First-principles data

| Compound | Symmetry | Case | Functional | Result |
|---|---|---|---|---|
| B11 TiAg | P4/nmm | (100) surface, 10.2 Å film | GGA-PBE | mean nearest-neighbor separation 2.798 angstrom; extent of the slab's atomic coordinates along the surface normal 8.822 angstrom; shortest interatomic contact 2.666 angstrom |
| rhombohedral Al4C3 | R-3m | (11-20) surface, 8.3 Å film | GGA-PBEsol | mean nearest-neighbor separation 1.958 angstrom; extent of the slab's atomic coordinates along the surface normal 6.879 angstrom; shortest interatomic contact 1.921 angstrom |
| ZrPtGe2(100) surface | Pmn2_1 | film thickness 6.1 Å | GGA-PBEsol | mean nearest-neighbor separation 2.627 angstrom; extent of the slab's atomic coordinates along the surface normal 4.490 angstrom; shortest interatomic contact 2.525 angstrom |
| TaW(010) surface | Cmmm | film thickness 9.2 Å | GGA-PBE | mean nearest-neighbor separation 2.747 angstrom; extent of the slab's atomic coordinates along the surface normal 6.962 angstrom; shortest interatomic contact 2.696 angstrom |
| ScGaAlN3 | I4mm | (110) surface, 6.5 Å film | GGA-PBEsol | mean nearest-neighbor separation 2.029 angstrom; extent of the slab's atomic coordinates along the surface normal 4.444 angstrom; shortest interatomic contact 1.959 angstrom |
| Nb4CN(010) surface | P2_1/m | film thickness 9.3 Å | r²SCAN | mean nearest-neighbor separation 2.114 angstrom; extent of the slab's atomic coordinates along the surface normal 7.683 angstrom; shortest interatomic contact 2.029 angstrom |
| FeCo2Ni3(110) surface | P4mm | film thickness 6.9 Å | GGA-PBEsol | mean nearest-neighbor separation 2.388 angstrom; extent of the slab's atomic coordinates along the surface normal 5.310 angstrom; shortest interatomic contact 2.356 angstrom |
| lithium-intercalated graphite (LiC6) | - | (10-10) surface plane, film thickness 3.7 Å | GGA-PBEsol | mean nearest-neighbor separation 1.467 angstrom; extent of the slab's atomic coordinates along the surface normal 2.355 angstrom; shortest interatomic contact 1.289 angstrom |
| TiTaC2 | R-3m | (11-20) surface, 6.2 Å film | GGA-PBEsol | mean nearest-neighbor separation 2.079 angstrom; extent of the slab's atomic coordinates along the surface normal 4.616 angstrom; shortest interatomic contact 2.042 angstrom |
| NbSSe | P6_3mc | ultrathin sheet, 2 monolayers | PBE+D3(BJ) | mean nearest-neighbor separation 2.509 angstrom; vertical distance between the top and bottom atoms 9.230 angstrom; average layer spacing d_avg 5.980 angstrom |
| Cu2Zn | Cmcm | (001) surface, 9.2 Å film | GGA-PBEsol | mean nearest-neighbor separation 2.519 angstrom; extent of the slab's atomic coordinates along the surface normal 7.370 angstrom; shortest interatomic contact 2.507 angstrom |
| Sc2AlN3(10-10) surface | P-3m1 | film thickness 5.3 Å | GGA-PBEsol | mean nearest-neighbor separation 1.940 angstrom; extent of the slab's atomic coordinates along the surface normal 4.681 angstrom; shortest interatomic contact 1.823 angstrom |
| FePtNi(11-20) surface | P3m1 | film thickness 4.0 Å | GGA-PBE | mean nearest-neighbor separation 2.443 angstrom; extent of the slab's atomic coordinates along the surface normal 2.697 angstrom; shortest interatomic contact 2.295 angstrom |
| layered LiCoO2 | R-3m | (11-20) surface, 4.3 Å film | GGA-PBE | mean nearest-neighbor separation 1.886 angstrom; extent of the slab's atomic coordinates along the surface normal 2.777 angstrom; shortest interatomic contact 1.810 angstrom |
| SnSi2CGe2 | I-4m2 | (100) surface, 7.3 Å film | GGA-PBEsol | mean nearest-neighbor separation 2.239 angstrom; extent of the slab's atomic coordinates along the surface normal 6.638 angstrom; shortest interatomic contact 1.865 angstrom |
| Pb3Cd2Te5(100) surface | C2/m | film thickness 19.2 Å | GGA-PBEsol | mean nearest-neighbor separation 2.955 angstrom; extent of the slab's atomic coordinates along the surface normal 18.30 angstrom; shortest interatomic contact 2.731 angstrom |
| Sc2InN3(001) surface | Immm | film thickness 9.7 Å | GGA-PBE | mean nearest-neighbor separation 2.151 angstrom; extent of the slab's atomic coordinates along the surface normal 8.147 angstrom; shortest interatomic contact 2.118 angstrom |
| In2GaAlN4(11-20) surface | P3m1 | film thickness 8.4 Å | GGA-PBE | mean nearest-neighbor separation 1.955 angstrom; extent of the slab's atomic coordinates along the surface normal 7.153 angstrom; shortest interatomic contact 1.815 angstrom |
| gray antimony (Sb) | - | (10-11) surface plane, film thickness 18.0 Å | GGA-PBE | mean nearest-neighbor separation 2.961 angstrom; extent of the slab's atomic coordinates along the surface normal 16.38 angstrom; shortest interatomic contact 2.957 angstrom |
| Al2GaP2As(11-20) surface | P3m1 | film thickness 5.9 Å | GGA-PBEsol | mean nearest-neighbor separation 2.358 angstrom; extent of the slab's atomic coordinates along the surface normal 4.530 angstrom; shortest interatomic contact 2.320 angstrom |
| LaSbTe | P4/nmm | (100) surface, 11.1 Å film | GGA-PBE | mean nearest-neighbor separation 3.146 angstrom; extent of the slab's atomic coordinates along the surface normal 9.111 angstrom; shortest interatomic contact 3.040 angstrom |
| thenardite (anhydrous sodium sulfate) | Fddd | (010) surface plane, film thickness 11.9 Å | DFT-LDA | mean nearest-neighbor separation 1.701 angstrom; extent of the slab's atomic coordinates along the surface normal 11.31 angstrom; shortest interatomic contact 1.463 angstrom |
| ThCu2Ge2(100) surface | I4/mmm | film thickness 8.3 Å | GGA-PBEsol | mean nearest-neighbor separation 2.529 angstrom; extent of the slab's atomic coordinates along the surface normal 6.526 angstrom; shortest interatomic contact 2.370 angstrom |
| ReSSe | P-3m1 | ultrathin sheet, 4 monolayers | PBE+D3(BJ) | mean nearest-neighbor separation 2.439 angstrom; vertical distance between the top and bottom atoms 22.43 angstrom; average layer spacing d_avg 6.302 angstrom |
| Mg3NiC4 | Immm | (010) surface, 4.3 Å film | GGA-PBEsol | mean nearest-neighbor separation 1.699 angstrom; extent of the slab's atomic coordinates along the surface normal 3.168 angstrom; shortest interatomic contact 1.280 angstrom |
| ordered Hf0.5Zr0.5Si(100) surface | Pmn2_1 | film thickness 5.6 Å | GGA-PBEsol | mean nearest-neighbor separation 2.530 angstrom; extent of the slab's atomic coordinates along the surface normal 3.961 angstrom; shortest interatomic contact 2.408 angstrom |
| 4H-tin(IV) sulfide | P6_3mc | ultrathin sheet, 4 monolayers | PBE+D3(BJ) | mean nearest-neighbor separation 2.582 angstrom; vertical distance between the top and bottom atoms 20.50 angstrom; average layer spacing d_avg 5.843 angstrom |
| CO2 (carbon dioxide) | P3_121 | (0001) surface plane, film thickness 4.6 Å | GGA-PBEsol | mean nearest-neighbor separation 1.290 angstrom; extent of the slab's atomic coordinates along the surface normal 4.587 angstrom; shortest interatomic contact 1.184 angstrom |
| alpha-HgI2 | P42/nmc | sheet, 3 layers | r²SCAN+D3(BJ) | mean nearest-neighbor separation 2.828 angstrom; vertical distance between the top and bottom atoms 16.25 angstrom; average layer spacing d_avg 6.346 angstrom |
| AgCuIn4(100) surface | I422 | film thickness 6.8 Å | GGA-PBEsol | mean nearest-neighbor separation 2.728 angstrom; extent of the slab's atomic coordinates along the surface normal 5.522 angstrom; shortest interatomic contact 2.693 angstrom |
| SnSi4C3Ge2(100) surface | I-4m2 | film thickness 6.9 Å | GGA-PBEsol | mean nearest-neighbor separation 2.004 angstrom; extent of the slab's atomic coordinates along the surface normal 6.611 angstrom; shortest interatomic contact 1.804 angstrom |
| MgZnO2 | P3m1 | (11-20) surface, 8.2 Å film | GGA-PBE | mean nearest-neighbor separation 1.942 angstrom; extent of the slab's atomic coordinates along the surface normal 6.627 angstrom; shortest interatomic contact 1.885 angstrom |